Relaxed structures from a DFT study of these cases, among others:
- the reaction 1/2 F2(g) → F(surface) on initially bare Ge(100), with buckled dimers (p(2×2)), after adsorbing 1.6 F per nm²
- the reaction F(g) → F(surface) on initially bare Ge(100), with buckled dimers (p(2×2)), after adsorbing 1.6 F per nm²
- the reaction HF(g) → F(surface) + 1/2 H2(g) on initially bare Ge(100), with buckled dimers (p(2×2)), after adsorbing 1.6 F per nm²
- the removal of one surface atom as GeF(g) on initially bare Ge(100), with buckled dimers (p(2×2)), after adsorbing 1.6 F per nm²
- the removal of one surface atom as GeF2(g) on initially bare Ge(100), with buckled dimers (p(2×2)), after adsorbing 1.6 F per nm²
- the removal of one surface atom as Ge(g) on bare Ge(100), with buckled dimers (p(2×2))
- the reaction 1/2 F2(g) → F(surface) on initially bare Ge(100), with buckled dimers (p(2×2)), after adsorbing 3.1 F per nm²
- the reaction F(g) → F(surface) on initially bare Ge(100), with buckled dimers (p(2×2)), after adsorbing 3.1 F per nm²

They can include metastable forms and reference structures, such as a clean host or a free molecule. Learned potentials proposed many of the starting structures, and made any amorphous part.

The surface at one coverage (F2Ge56H16), relaxed in r2SCAN+rVV10 with the first 32 atoms held:
74
Lattice="11.3135 0 0 0 11.3135 0 0 0 29" pbc="T T F"
H 3.683 0.842 2.007
H 9.322 0.855 2
H 4.815 1.974 2.007
H 10.459 1.992 2
H 0.855 3.665 2
H 6.498 3.683 2.007
H 1.992 4.802 2
H 7.63 4.815 2.007
H 3.665 6.511 2
H 9.34 6.498 2.007
H 4.802 7.649 2
H 10.472 7.63 2.007
H 0.842 9.34 2.007
H 6.511 9.322 2
H 1.974 10.472 2.007
H 7.649 10.459 2
Ge 2.828 0 2.938
Ge 8.485 0 2.938
Ge 0 2.828 2.938
Ge 5.657 2.828 2.938
Ge 2.828 5.657 2.938
Ge 8.485 5.657 2.938
Ge 0 8.485 2.938
Ge 5.657 8.485 2.938
Ge 1.414 1.414 4.353
Ge 7.071 1.414 4.353
Ge 4.243 4.243 4.353
Ge 9.899 4.243 4.353
Ge 1.414 7.071 4.353
Ge 7.071 7.071 4.353
Ge 4.243 9.899 4.353
Ge 9.899 9.899 4.353
Ge 11.304 0.009 5.757
Ge 8.52 2.79 5.758
Ge 2.793 2.864 5.761
Ge 0.004 5.652 5.766
Ge 5.648 5.666 5.757
Ge 2.866 8.45 5.758
Ge 8.44 8.53 5.765
Ge 5.671 11.299 5.762
Ge 4.23 1.427 7.085
Ge 7.082 4.222 7.086
Ge 9.873 7.097 7.096
Ge 1.435 9.888 7.086
Ge 9.909 1.388 7.248
Ge 4.269 7.061 7.248
Ge 1.399 4.257 7.255
Ge 7.053 9.918 7.276
Ge 5.684 2.8 8.465
Ge 8.482 5.649 8.482
Ge 0.008 8.489 8.481
Ge 2.857 11.286 8.466
Ge 8.489 0.011 8.731
Ge 11.289 2.838 8.695
Ge 2.819 5.681 8.695
Ge 5.645 8.481 8.731
Ge 1.459 1.355 10.002
Ge 4.302 4.198 10.001
Ge 7.101 1.573 10.059
Ge 9.748 4.207 10.074
Ge 7.23 7.117 10.073
Ge 1.449 7.222 10.073
Ge 9.854 9.74 10.073
Ge 4.083 9.869 10.06
Ge 6.445 4.96 10.878
Ge 10.623 6.347 10.853
Ge 0.697 10.526 10.878
Ge 5.209 0.448 11.159
Ge 3.423 2.234 11.195
Ge 8.082 3.223 11.704
Ge 8.93 8.041 11.69
Ge 2.433 8.887 11.704
F 5.58 0.077 12.835
F 2.968 2.689 12.827

The surface at one coverage (F4Ge56H16), relaxed in r2SCAN+rVV10 with the first 32 atoms held:
76
Lattice="11.3135 0 0 0 11.3135 0 0 0 29" pbc="T T F"
H 3.683 0.842 2.007
H 9.322 0.855 2
H 4.815 1.974 2.007
H 10.459 1.992 2
H 0.855 3.665 2
H 6.498 3.683 2.007
H 1.992 4.802 2
H 7.63 4.815 2.007
H 3.665 6.511 2
H 9.34 6.498 2.007
H 4.802 7.649 2
H 10.472 7.63 2.007
H 0.842 9.34 2.007
H 6.511 9.322 2
H 1.974 10.472 2.007
H 7.649 10.459 2
Ge 2.828 0 2.938
Ge 8.485 0 2.938
Ge 0 2.828 2.938
Ge 5.657 2.828 2.938
Ge 2.828 5.657 2.938
Ge 8.485 5.657 2.938
Ge 0 8.485 2.938
Ge 5.657 8.485 2.938
Ge 1.414 1.414 4.353
Ge 7.071 1.414 4.353
Ge 4.243 4.243 4.353
Ge 9.899 4.243 4.353
Ge 1.414 7.071 4.353
Ge 7.071 7.071 4.353
Ge 4.243 9.899 4.353
Ge 9.899 9.899 4.353
Ge 5.623 0.034 5.766
Ge 2.84 2.817 5.767
Ge 8.474 2.839 5.752
Ge 5.684 5.63 5.755
Ge 11.28 5.691 5.766
Ge 2.818 8.496 5.752
Ge 8.496 8.474 5.767
Ge 0.027 11.286 5.755
Ge 9.907 1.406 7.09
Ge 1.399 4.257 7.101
Ge 4.25 7.063 7.09
Ge 7.056 9.914 7.101
Ge 7.085 4.229 7.229
Ge 1.428 9.885 7.229
Ge 4.232 1.424 7.266
Ge 9.889 7.081 7.266
Ge 0.022 2.793 8.477
Ge 2.864 5.634 8.477
Ge 5.679 8.45 8.477
Ge 8.52 11.291 8.477
Ge 2.793 0.005 8.7
Ge 5.652 2.864 8.7
Ge 8.449 5.661 8.7
Ge 11.309 8.521 8.7
Ge 7.118 1.364 10.014
Ge 9.95 4.197 10.015
Ge 1.461 7.02 10.014
Ge 4.294 9.854 10.015
Ge 1.256 1.378 10.07
Ge 4.279 4.401 10.07
Ge 6.913 7.035 10.07
Ge 9.936 10.057 10.07
Ge 9.271 2.044 10.914
Ge 3.614 7.701 10.914
Ge 2.393 3.264 11.157
Ge 0.608 5.05 11.203
Ge 8.049 8.921 11.157
Ge 6.265 10.707 11.203
Ge 10.956 0.358 11.733
Ge 5.299 6.015 11.733
F 2.757 2.899 12.829
F 0.17 5.488 12.837
F 8.414 8.556 12.829
F 5.827 11.145 12.837

The surface at one coverage (F4Ge56H16), relaxed in r2SCAN+rVV10 with the first 32 atoms held:
76
Lattice="11.3135 0 0 0 11.3135 0 0 0 29" pbc="T T F"
H 3.683 0.842 2.007
H 9.322 0.855 2
H 4.815 1.974 2.007
H 10.459 1.992 2
H 0.855 3.665 2
H 6.498 3.683 2.007
H 1.992 4.802 2
H 7.63 4.815 2.007
H 3.665 6.511 2
H 9.34 6.498 2.007
H 4.802 7.649 2
H 10.472 7.63 2.007
H 0.842 9.34 2.007
H 6.511 9.322 2
H 1.974 10.472 2.007
H 7.649 10.459 2
Ge 2.828 0 2.938
Ge 8.485 0 2.938
Ge 0 2.828 2.938
Ge 5.657 2.828 2.938
Ge 2.828 5.657 2.938
Ge 8.485 5.657 2.938
Ge 0 8.485 2.938
Ge 5.657 8.485 2.938
Ge 1.414 1.414 4.353
Ge 7.071 1.414 4.353
Ge 4.243 4.243 4.353
Ge 9.899 4.243 4.353
Ge 1.414 7.071 4.353
Ge 7.071 7.071 4.353
Ge 4.243 9.899 4.353
Ge 9.899 9.899 4.353
Ge 11.304 0.007 5.761
Ge 8.509 2.799 5.761
Ge 2.805 2.858 5.761
Ge 0.01 5.65 5.761
Ge 5.64 5.671 5.762
Ge 2.865 8.449 5.763
Ge 8.448 8.521 5.763
Ge 5.673 11.299 5.762
Ge 4.241 1.427 7.096
Ge 7.072 4.23 7.096
Ge 9.881 7.085 7.096
Ge 1.433 9.885 7.096
Ge 9.901 1.395 7.242
Ge 1.413 4.262 7.242
Ge 4.264 7.066 7.264
Ge 7.049 9.904 7.264
Ge 5.657 2.828 8.485
Ge 8.457 5.682 8.47
Ge 0 8.485 8.498
Ge 2.856 11.288 8.47
Ge 0 2.828 8.67
Ge 2.812 5.674 8.711
Ge 5.657 8.485 8.743
Ge 8.502 11.296 8.711
Ge 1.453 1.345 10.006
Ge 7.025 1.464 10.019
Ge 4.288 4.193 10.019
Ge 9.861 4.312 10.006
Ge 7.235 7.101 10.061
Ge 1.467 7.237 10.096
Ge 9.847 9.734 10.096
Ge 4.077 9.869 10.061
Ge 10.623 6.446 10.899
Ge 0.69 10.525 10.9
Ge 5.133 0.452 11.207
Ge 3.374 2.264 11.228
Ge 7.941 3.392 11.228
Ge 6.181 5.204 11.207
Ge 8.868 8.072 11.726
Ge 2.446 8.898 11.727
F 5.551 0.064 12.858
F 2.891 2.673 12.855
F 8.424 2.982 12.855
F 5.762 5.591 12.859

The surface at one coverage (F6Ge56H16), relaxed in r2SCAN+rVV10 with the first 32 atoms held:
78
Lattice="11.3135 0 0 0 11.3135 0 0 0 29" pbc="T T F"
H 3.683 0.842 2.007
H 9.322 0.855 2
H 4.815 1.974 2.007
H 10.459 1.992 2
H 0.855 3.665 2
H 6.498 3.683 2.007
H 1.992 4.802 2
H 7.63 4.815 2.007
H 3.665 6.511 2
H 9.34 6.498 2.007
H 4.802 7.649 2
H 10.472 7.63 2.007
H 0.842 9.34 2.007
H 6.511 9.322 2
H 1.974 10.472 2.007
H 7.649 10.459 2
Ge 2.828 0 2.938
Ge 8.485 0 2.938
Ge 0 2.828 2.938
Ge 5.657 2.828 2.938
Ge 2.828 5.657 2.938
Ge 8.485 5.657 2.938
Ge 0 8.485 2.938
Ge 5.657 8.485 2.938
Ge 1.414 1.414 4.353
Ge 7.071 1.414 4.353
Ge 4.243 4.243 4.353
Ge 9.899 4.243 4.353
Ge 1.414 7.071 4.353
Ge 7.071 7.071 4.353
Ge 4.243 9.899 4.353
Ge 9.899 9.899 4.353
Ge 11.289 0.021 5.764
Ge 2.814 2.843 5.752
Ge 8.503 2.81 5.763
Ge 0.015 5.641 5.757
Ge 5.636 5.682 5.764
Ge 2.847 8.467 5.763
Ge 8.467 8.503 5.759
Ge 5.682 11.288 5.758
Ge 4.247 1.41 7.09
Ge 7.07 4.25 7.102
Ge 9.899 7.071 7.102
Ge 1.406 9.9 7.102
Ge 1.418 4.239 7.222
Ge 7.078 9.892 7.246
Ge 9.887 1.407 7.255
Ge 4.249 7.083 7.255
Ge 5.682 2.793 8.476
Ge 8.49 5.656 8.484
Ge 0.001 8.481 8.484
Ge 2.864 11.288 8.476
Ge 8.457 0.01 8.716
Ge 0.009 2.836 8.677
Ge 2.821 5.647 8.677
Ge 5.647 8.514 8.716
Ge 1.47 1.359 10.015
Ge 4.297 4.187 10.015
Ge 9.847 4.283 10.017
Ge 7.12 7.018 10.014
Ge 1.373 7.123 10.017
Ge 9.952 9.85 10.014
Ge 6.9 1.375 10.075
Ge 4.282 10.07 10.075
Ge 3.615 2.042 10.931
Ge 7.963 3.271 11.207
Ge 6.22 5.094 11.23
Ge 9.012 7.958 11.249
Ge 2.386 9.007 11.207
Ge 0.563 10.75 11.23
Ge 10.799 6.171 11.25
Ge 5.308 0.349 11.757
F 8.381 2.893 12.855
F 5.748 5.494 12.857
F 11.241 5.729 12.872
F 8.572 8.398 12.873
F 2.764 8.589 12.855
F 0.163 11.222 12.856

The surface at one coverage (F8Ge56H16), relaxed in r2SCAN+rVV10 with the first 32 atoms held:
80
Lattice="11.3135 0 0 0 11.3135 0 0 0 29" pbc="T T F"
H 3.683 0.842 2.007
H 9.322 0.855 2
H 4.815 1.974 2.007
H 10.459 1.992 2
H 0.855 3.665 2
H 6.498 3.683 2.007
H 1.992 4.802 2
H 7.63 4.815 2.007
H 3.665 6.511 2
H 9.34 6.498 2.007
H 4.802 7.649 2
H 10.472 7.63 2.007
H 0.842 9.34 2.007
H 6.511 9.322 2
H 1.974 10.472 2.007
H 7.649 10.459 2
Ge 2.828 0 2.938
Ge 8.485 0 2.938
Ge 0 2.828 2.938
Ge 5.657 2.828 2.938
Ge 2.828 5.657 2.938
Ge 8.485 5.657 2.938
Ge 0 8.485 2.938
Ge 5.657 8.485 2.938
Ge 1.414 1.414 4.353
Ge 7.071 1.414 4.353
Ge 4.243 4.243 4.353
Ge 9.899 4.243 4.353
Ge 1.414 7.071 4.353
Ge 7.071 7.071 4.353
Ge 4.243 9.899 4.353
Ge 9.899 9.899 4.353
Ge 11.297 0.017 5.758
Ge 2.808 2.848 5.758
Ge 8.505 2.809 5.758
Ge 0.017 5.64 5.758
Ge 5.64 5.674 5.758
Ge 2.848 8.466 5.758
Ge 8.465 8.505 5.758
Ge 5.673 11.297 5.758
Ge 4.242 1.416 7.095
Ge 7.073 4.242 7.095
Ge 9.899 7.073 7.095
Ge 1.416 9.899 7.095
Ge 9.901 1.413 7.236
Ge 1.413 4.244 7.236
Ge 4.244 7.07 7.236
Ge 7.07 9.901 7.236
Ge 2.828 0.002 8.47
Ge 5.657 2.83 8.47
Ge 8.485 5.659 8.47
Ge 0 8.487 8.47
Ge 8.485 0.001 8.683
Ge 0 2.829 8.683
Ge 2.828 5.658 8.683
Ge 5.657 8.486 8.683
Ge 1.468 1.36 10.005
Ge 7.016 1.47 10.004
Ge 4.297 4.188 10.005
Ge 9.844 4.299 10.004
Ge 7.125 7.016 10.005
Ge 1.359 7.127 10.004
Ge 9.954 9.845 10.005
Ge 4.187 9.955 10.004
Ge 5.135 0.523 11.243
Ge 3.35 2.307 11.243
Ge 7.963 3.352 11.242
Ge 6.178 5.136 11.243
Ge 10.791 6.179 11.243
Ge 9.007 7.963 11.243
Ge 2.306 9.008 11.242
Ge 0.521 10.792 11.243
F 5.584 0.075 12.855
F 2.904 2.756 12.856
F 8.412 2.903 12.855
F 5.731 5.585 12.856
F 11.241 5.731 12.855
F 8.56 8.413 12.856
F 2.755 8.56 12.855
F 0.075 11.242 12.856

The surface at one coverage (F10Ge56H16), relaxed in r2SCAN+rVV10 with the first 32 atoms held:
82
Lattice="11.3135 0 0 0 11.3135 0 0 0 29" pbc="T T F"
H 3.683 0.842 2.007
H 9.322 0.855 2
H 4.815 1.974 2.007
H 10.459 1.992 2
H 0.855 3.665 2
H 6.498 3.683 2.007
H 1.992 4.802 2
H 7.63 4.815 2.007
H 3.665 6.511 2
H 9.34 6.498 2.007
H 4.802 7.649 2
H 10.472 7.63 2.007
H 0.842 9.34 2.007
H 6.511 9.322 2
H 1.974 10.472 2.007
H 7.649 10.459 2
Ge 2.828 0 2.938
Ge 8.485 0 2.938
Ge 0 2.828 2.938
Ge 5.657 2.828 2.938
Ge 2.828 5.657 2.938
Ge 8.485 5.657 2.938
Ge 0 8.485 2.938
Ge 5.657 8.485 2.938
Ge 1.414 1.414 4.353
Ge 7.071 1.414 4.353
Ge 4.243 4.243 4.353
Ge 9.899 4.243 4.353
Ge 1.414 7.071 4.353
Ge 7.071 7.071 4.353
Ge 4.243 9.899 4.353
Ge 9.899 9.899 4.353
Ge 8.479 8.491 5.749
Ge 5.65 0.006 5.751
Ge 11.296 0.016 5.763
Ge 2.828 2.829 5.753
Ge 8.507 2.809 5.768
Ge 0.003 5.654 5.752
Ge 5.634 5.682 5.77
Ge 2.855 8.456 5.775
Ge 7.06 4.237 7.107
Ge 9.897 7.074 7.137
Ge 1.423 9.906 7.108
Ge 4.241 1.417 7.156
Ge 1.423 4.249 7.166
Ge 7.056 9.896 7.159
Ge 9.908 1.415 7.252
Ge 4.242 7.061 7.28
Ge 5.66 2.86 8.534
Ge 8.465 5.639 8.503
Ge 0.011 8.513 8.506
Ge 2.8 11.309 8.533
Ge 0.08 2.833 8.642
Ge 8.428 11.288 8.624
Ge 2.818 5.577 8.678
Ge 5.685 8.539 8.663
Ge 6.923 1.355 9.997
Ge 9.935 4.312 9.953
Ge 1.332 7.063 9.977
Ge 7.146 7.063 10.003
Ge 9.875 9.841 9.982
Ge 4.274 10.05 10.025
Ge 1.648 1.545 10.053
Ge 4.142 4.008 10.084
F 4.234 7.074 11.096
Ge 0.179 11.243 11.144
Ge 8.338 2.944 11.157
Ge 5.57 5.647 11.222
Ge 2.863 8.476 11.235
Ge 10.79 6.177 11.285
Ge 9.009 7.964 11.3
Ge 4.981 0.677 11.377
F 7.148 4.184 11.736
F 1.357 9.952 11.689
Ge 3.178 2.476 11.847
F 10.949 0.397 12.709
F 8.929 2.415 12.682
F 5.617 0.052 12.875
F 11.263 5.698 12.883
F 5.516 5.768 12.933
F 2.923 8.347 12.942
F 8.571 8.406 12.915

The surface at one coverage (F12Ge56H16), relaxed in r2SCAN+rVV10 with the first 32 atoms held:
84
Lattice="11.3135 0 0 0 11.3135 0 0 0 29" pbc="T T F"
H 3.683 0.842 2.007
H 9.322 0.855 2
H 4.815 1.974 2.007
H 10.459 1.992 2
H 0.855 3.665 2
H 6.498 3.683 2.007
H 1.992 4.802 2
H 7.63 4.815 2.007
H 3.665 6.511 2
H 9.34 6.498 2.007
H 4.802 7.649 2
H 10.472 7.63 2.007
H 0.842 9.34 2.007
H 6.511 9.322 2
H 1.974 10.472 2.007
H 7.649 10.459 2
Ge 2.828 0 2.938
Ge 8.485 0 2.938
Ge 0 2.828 2.938
Ge 5.657 2.828 2.938
Ge 2.828 5.657 2.938
Ge 8.485 5.657 2.938
Ge 0 8.485 2.938
Ge 5.657 8.485 2.938
Ge 1.414 1.414 4.353
Ge 7.071 1.414 4.353
Ge 4.243 4.243 4.353
Ge 9.899 4.243 4.353
Ge 1.414 7.071 4.353
Ge 7.071 7.071 4.353
Ge 4.243 9.899 4.353
Ge 9.899 9.899 4.353
Ge 0.001 0 5.749
Ge 8.49 2.824 5.748
Ge 5.658 5.656 5.749
Ge 2.833 8.481 5.748
Ge 5.632 0.025 5.765
Ge 2.849 2.808 5.765
Ge 11.288 5.682 5.765
Ge 8.506 8.465 5.765
Ge 9.902 1.413 7.148
Ge 1.412 4.245 7.097
Ge 7.074 4.24 7.147
Ge 4.245 7.069 7.148
Ge 1.417 9.897 7.147
Ge 7.069 9.902 7.097
Ge 4.241 1.417 7.259
Ge 9.897 7.074 7.259
Ge 0.018 2.855 8.513
Ge 2.803 5.64 8.513
Ge 5.675 8.512 8.513
Ge 8.46 11.297 8.513
Ge 5.699 2.879 8.633
Ge 8.436 5.616 8.632
Ge 0.042 8.536 8.632
Ge 2.779 11.273 8.632
Ge 1.334 1.41 9.983
Ge 7.143 1.431 9.983
Ge 9.885 4.173 9.983
Ge 4.25 4.326 9.983
Ge 1.486 7.087 9.983
Ge 6.991 7.067 9.983
Ge 4.229 9.83 9.983
Ge 9.906 9.983 9.983
F 4.237 1.422 11.153
Ge 2.868 2.792 11.249
F 9.894 7.078 11.152
Ge 8.525 8.449 11.248
Ge 10.787 0.529 11.287
Ge 9.006 2.311 11.284
Ge 0.051 5.609 11.255
Ge 5.13 6.186 11.287
Ge 3.349 7.967 11.284
Ge 5.708 11.266 11.255
F 1.411 4.25 11.441
F 7.067 9.906 11.441
F 11.258 0.057 12.883
F 8.536 2.781 12.881
F 5.601 5.714 12.883
F 2.879 8.437 12.881
F 5.578 0.08 12.955
F 2.903 2.758 12.956
F 11.235 5.737 12.954
F 8.56 8.415 12.956

The surface at one coverage (F16Ge56H16), relaxed in r2SCAN+rVV10 with the first 32 atoms held:
88
Lattice="11.3135 0 0 0 11.3135 0 0 0 29" pbc="T T F"
H 3.683 0.842 2.007
H 9.322 0.855 2
H 4.815 1.974 2.007
H 10.459 1.992 2
H 0.855 3.665 2
H 6.498 3.683 2.007
H 1.992 4.802 2
H 7.63 4.815 2.007
H 3.665 6.511 2
H 9.34 6.498 2.007
H 4.802 7.649 2
H 10.472 7.63 2.007
H 0.842 9.34 2.007
H 6.511 9.322 2
H 1.974 10.472 2.007
H 7.649 10.459 2
Ge 2.828 0 2.938
Ge 8.485 0 2.938
Ge 0 2.828 2.938
Ge 5.657 2.828 2.938
Ge 2.828 5.657 2.938
Ge 8.485 5.657 2.938
Ge 0 8.485 2.938
Ge 5.657 8.485 2.938
Ge 1.414 1.414 4.353
Ge 7.071 1.414 4.353
Ge 4.243 4.243 4.353
Ge 9.899 4.243 4.353
Ge 1.414 7.071 4.353
Ge 7.071 7.071 4.353
Ge 4.243 9.899 4.353
Ge 9.899 9.899 4.353
Ge 5.656 0 5.76
Ge 2.828 2.829 5.76
Ge 8.488 2.826 5.76
Ge 0 5.657 5.76
Ge 5.659 5.654 5.76
Ge 2.831 8.482 5.76
Ge 8.485 8.485 5.76
Ge 0.002 11.311 5.76
Ge 4.243 1.414 7.169
Ge 9.902 1.412 7.169
Ge 1.414 4.243 7.169
Ge 7.073 4.24 7.169
Ge 4.245 7.069 7.169
Ge 9.899 7.071 7.169
Ge 1.417 9.897 7.169
Ge 7.071 9.899 7.169
Ge 2.82 0.008 8.581
Ge 8.476 0.008 8.582
Ge 5.648 2.837 8.581
Ge 11.305 2.837 8.582
Ge 2.82 5.665 8.582
Ge 8.476 5.665 8.581
Ge 5.648 8.493 8.582
Ge 11.305 8.493 8.581
Ge 1.402 1.422 9.976
Ge 7.058 1.422 9.976
Ge 4.23 4.25 9.976
Ge 9.887 4.25 9.976
Ge 1.402 7.079 9.976
Ge 7.058 7.079 9.976
Ge 4.23 9.907 9.976
Ge 9.887 9.907 9.976
Ge 2.884 2.768 11.309
Ge 8.54 2.768 11.309
Ge 0.055 5.597 11.309
Ge 5.712 5.597 11.309
Ge 2.884 8.425 11.309
Ge 8.54 8.425 11.309
Ge 0.055 11.253 11.309
Ge 5.712 11.253 11.309
F 4.236 1.417 11.363
F 9.892 1.418 11.364
F 1.408 4.246 11.363
F 7.064 4.246 11.363
F 4.236 7.074 11.364
F 9.893 7.074 11.364
F 1.407 9.903 11.363
F 7.064 9.902 11.363
F 5.654 0.001 13.013
F 11.31 0.002 13.013
F 2.825 2.83 13.013
F 8.481 2.83 13.013
F 5.653 5.658 13.013
F 11.31 5.658 13.013
F 2.825 8.487 13.013
F 8.482 8.486 13.013

The surface at one coverage (F20Ge56H16), relaxed in r2SCAN+rVV10 with the first 32 atoms held:
92
Lattice="11.3135 0 0 0 11.3135 0 0 0 29" pbc="T T F"
H 3.683 0.842 2.007
H 9.322 0.855 2
H 4.815 1.974 2.007
H 10.459 1.992 2
H 0.855 3.665 2
H 6.498 3.683 2.007
H 1.992 4.802 2
H 7.63 4.815 2.007
H 3.665 6.511 2
H 9.34 6.498 2.007
H 4.802 7.649 2
H 10.472 7.63 2.007
H 0.842 9.34 2.007
H 6.511 9.322 2
H 1.974 10.472 2.007
H 7.649 10.459 2
Ge 2.828 0 2.938
Ge 8.485 0 2.938
Ge 0 2.828 2.938
Ge 5.657 2.828 2.938
Ge 2.828 5.657 2.938
Ge 8.485 5.657 2.938
Ge 0 8.485 2.938
Ge 5.657 8.485 2.938
Ge 1.414 1.414 4.353
Ge 7.071 1.414 4.353
Ge 4.243 4.243 4.353
Ge 9.899 4.243 4.353
Ge 1.414 7.071 4.353
Ge 7.071 7.071 4.353
Ge 4.243 9.899 4.353
Ge 9.899 9.899 4.353
Ge 0.002 5.648 5.689
Ge 5.658 11.305 5.689
Ge 0.002 0.004 5.776
Ge 2.829 2.822 5.763
Ge 8.496 2.829 5.818
Ge 5.659 5.661 5.776
Ge 2.839 8.486 5.818
Ge 8.486 8.478 5.763
Ge 4.28 1.361 7.106
Ge 1.375 4.272 7.109
Ge 9.937 7.017 7.106
Ge 7.031 9.929 7.109
Ge 9.933 1.4 7.249
Ge 7.056 4.27 7.232
Ge 4.276 7.057 7.249
Ge 1.399 9.927 7.232
Ge 8.394 0.013 8.574
Ge 2.846 0.064 8.61
Ge 5.584 2.82 8.559
Ge 0.001 2.92 8.627
Ge 2.737 5.67 8.574
Ge 8.503 5.72 8.61
Ge 11.24 8.477 8.56
Ge 5.658 8.576 8.627
Ge 1.915 1.968 9.838
Ge 3.666 3.756 9.764
Ge 7.572 7.625 9.838
Ge 9.323 9.413 9.764
Ge 6.986 1.441 10.012
Ge 1.329 7.098 10.012
Ge 9.865 4.308 10.068
Ge 4.208 9.965 10.068
F 9.955 1.281 11.091
F 6.207 5.134 11.128
F 4.298 6.939 11.092
F 0.551 10.789 11.127
Ge 8.723 2.551 11.268
Ge 3.066 8.208 11.269
Ge 0.176 5.495 11.418
Ge 5.832 11.152 11.417
F 1.422 4.26 11.655
F 7.078 9.917 11.655
Ge 4.829 4.236 11.812
Ge 10.486 9.893 11.811
Ge 1.977 1.463 12.191
Ge 7.634 7.119 12.191
F 5.789 2.864 12.266
F 0.132 8.52 12.266
F 8.439 5.609 12.451
F 2.78 11.266 12.453
F 3.17 2.532 12.877
F 8.826 8.189 12.877
F 5.487 0.221 13.039
F 8.603 2.671 12.963
F 11.145 5.877 13.04
F 2.945 8.329 12.963
F 4.413 5.05 13.234
F 10.071 10.706 13.234
F 0.661 1.565 13.256
F 6.318 7.219 13.257
